First-principles data

We ran transition-state theory on rev-vdW-DF2//r2SCAN+rVV10 (no better than guessing on published processes) on the initial uptake of (cyclopentadienyl)tris(dimethylamido)hafnium after the inhibitor methanethiol (100 Pa; a layer with a one-molecule gap in each cell wherever it stays) on pair of bare Cu(111) and, as its reference, amorphous HfO2 with 6.7 OH/nm² (precursor at 10 Pa) (remark: this method missed its lab check on sticking probabilities; first steps on ideal surfaces, not a film's selectivity; one patch of a glass that a learned potential made; this approach missed its lab check on selectivity; uptake on HfO2 may be too low) and found that its log10 uptake rate on Cu(111) minus log10 uptake rate on HfO2 at 150 °C is -5.3.